Simulation summary

Compound & Space group & System & Method & Remark & Result \\
\hline
Au-In-Sn-Bi compound Au$_3$InSnBi & R3 & [11$\bar{2}$0], [1$\bar{1}$00] shear strain component = +3.6% & DFT-PBEsol & without LO-TO splitting & highest-frequency Γ mode without LO–TO splitting 152 1/cm \\
Co-Ag-Sn compound CoAgSn$_4$ & P4/mmm & - & DFT-PBEsol & - & minimum optical phonon frequency ω$_{min}$ at the Γ point (imaginary modes negative) 56.26 1/cm \\
BeMg$_3$O$_4$ (beryllium magnesium oxide) & I$\bar{4}$2m & - & MS-PBEl & doubtful & m$_h$* (harmonic average over directions) 1.125 m_e \\
SrCdCu4O6 & Pmm2 & +3.6% biaxial strain in the (001) plane, other dimensions held & DFT (r2SCAN) & doubtful: two programs disagree under PBEsol & E(ε) − E(0) 30.39 meV per atom \\